1. La$_2$AsTe [P4/mmm]: r2SCAN+rVV10 As 4p-band center vs. E$_F$ (occupied states) -2.42 eV, electron occupation of the 5s subshell per tellurium atom 1.5, Te 5s-band center vs. E$_F$ (occupied states) -12.23 eV, electron occupation of the 5p subshell per tellurium atom 4.3, Te 5p-band center vs. E$_F$ (occupied states) -4.03 eV
2. TlCoFe2Cl8 [P-1]: r2SCAN+U+rVV10 Fe 3d-band center vs. E$_F$ (occupied states) -5.50 eV, electron occupation of the 3p subshell per chlorine atom 5.6, Cl 3p-band center vs. E$_F$ (occupied states) -3.13 eV
3. MgGa$_2$As$_2$ [P2/m]: DFT (r2SCAN) As 4p-band center vs. E$_F$ (occupied states) -3.16 eV
4. GaCr$_2$Te$_4$ [Fd$\bar{3}$m]: r2SCAN+rVV10 Te 5s-band center vs. E$_F$ (occupied states) -11.91 eV, electron occupation of the 5p subshell per tellurium atom 4.4, Te 5p-band center vs. E$_F$ (occupied states) -3.44 eV
5. La2AuAs [Cmcm]: r2SCAN+rVV10 As 4s-band center vs. E$_F$ (occupied states) -10.25 eV, electron occupation of the 4p subshell per arsenic atom 3.7, As 4p-band center vs. E$_F$ (occupied states) -2.32 eV
6. Zr$_4$C$_2$SbP [P$\bar{6}$m2]: DFT (r2SCAN) Sb 5p-band center vs. E$_F$ (occupied states) -3.49 eV, electron occupation of the 3p subshell per phosphorus atom 3.8, P 3p-band center vs. E$_F$ (occupied states) -3.01 eV
7. Y5BiSb4 [R-3m]: r2SCAN+rVV10 Sb 5s-band center vs. E$_F$ (occupied states) -9.17 eV, electron occupation of the 5p subshell per antimony atom 3.9, Sb 5p-band center vs. E$_F$ (occupied states) -2.31 eV
8. Y$_2$MnNi$_3$As$_4$ [P$\bar{4}$m2]: DFT (r2SCAN) As 4s-band center vs. E$_F$ (occupied states) -12.13 eV, electron occupation of the 4p subshell per arsenic atom 3.8, As 4p-band center vs. E$_F$ (occupied states) -4.55 eV
9. AlCrTe4 [P2/m]: r2SCAN+rVV10 Te 5p-band center vs. E$_F$ (occupied states) -2.37 eV
10. Ba$_2$CaInTe$_5$ [Cmc2$_1$]: r2SCAN+rVV10 Te 5s-band center vs. E$_F$ (occupied states) -9.86 eV, electron occupation of the 5p subshell per tellurium atom 4.9, Te 5p-band center vs. E$_F$ (occupied states) -1.31 eV
11. Sc$_4$AlC$_2$Sb [P$\bar{6}$m2]: DFT (r2SCAN) Sb 5s-band center vs. E$_F$ (occupied states) -9.69 eV, electron occupation of the 5p subshell per antimony atom 3.6, Sb 5p-band center vs. E$_F$ (occupied states) -3.24 eV
12. EuNi$_2$SiP [I4mm]: DFT (r2SCAN) Si 3p-band center vs. E$_F$ (occupied states) -3.62 eV, electron occupation of the 3p subshell per phosphorus atom 3.7, P 3p-band center vs. E$_F$ (occupied states) -4.40 eV
13. Y$_6$Bi$_2$As$_3$Te [C2/m]: r2SCAN+rVV10 Te 5p-band center vs. E$_F$ (occupied states) -4.02 eV
14. Cs$_2$Tl$_2$Sb [C2/c]: r2SCAN+rVV10 Sb 5s-band center vs. E$_F$ (occupied states) -8.71 eV, electron occupation of the 5p subshell per antimony atom 3.8, Sb 5p-band center vs. E$_F$ (occupied states) -1.95 eV
15. Y4Ge2SeS [P2/m]: DFT (r2SCAN) Se 4p-band center vs. E$_F$ (occupied states) -4.15 eV, electron occupation of the 3p subshell per sulfur atom 4.8, S 3p-band center vs. E$_F$ (occupied states) -4.27 eV
16. GaMn2YC [Cmcm]: DFT (r2SCAN) Ga 4p-band center vs. E$_F$ (occupied states) -2.70 eV, electron occupation of the 2p subshell per carbon atom 3.3, C 2p-band center vs. E$_F$ (occupied states) -3.39 eV
17. CuSc2SeS3 [R-3m]: DFT (r2SCAN) S 3p-band center vs. E$_F$ (occupied states) -2.42 eV
18. Sc4GeSiC2 [P-6m2]: DFT (r2SCAN) Si 3p-band center vs. E$_F$ (occupied states) -1.96 eV, electron occupation of the 2p subshell per carbon atom 3.5, C 2p-band center vs. E$_F$ (occupied states) -1.81 eV
19. TaNb$_2$Te$_4$Se$_2$ [P3m1]: r2SCAN+rVV10 Te 5p-band center vs. E$_F$ (occupied states) -2.67 eV, electron occupation of the 4p subshell per selenium atom 4.4, Se 4p-band center vs. E$_F$ (occupied states) -3.26 eV
20. La6As2P3Se [C2/m]: r2SCAN+rVV10 As 4p-band center vs. E$_F$ (occupied states) -2.12 eV, electron occupation of the 3p subshell per phosphorus atom 3.9, P 3p-band center vs. E$_F$ (occupied states) -2.31 eV, electron occupation of the 4p subshell per selenium atom 4.5, Se 4p-band center vs. E$_F$ (occupied states) -3.88 eV
21. Na4Ce3MnSe8 [R-3m]: r2SCAN+rVV10 Se 4p-band center vs. E$_F$ (occupied states) -2.33 eV
22. La$_8$As$_3$Se$_5$ [R$\bar{3}$m]: r2SCAN+rVV10 As 4p-band center vs. E$_F$ (occupied states) -2.68 eV, electron occupation of the 4p subshell per selenium atom 4.5, Se 4p-band center vs. E$_F$ (occupied states) -4.30 eV
23. Ba$_3$LaTe$_4$ [Cmmm]: r2SCAN+rVV10 Te 5s-band center vs. E$_F$ (occupied states) -11.69 eV, electron occupation of the 5p subshell per tellurium atom 5.1, Te 5p-band center vs. E$_F$ (occupied states) -3.39 eV
24. ZnGa$_3$Sb$_4$ [I$\bar{4}$2m]: r2SCAN+rVV10 Sb 5s-band center vs. E$_F$ (occupied states) -9.03 eV, electron occupation of the 5p subshell per antimony atom 3.5, Sb 5p-band center vs. E$_F$ (occupied states) -2.33 eV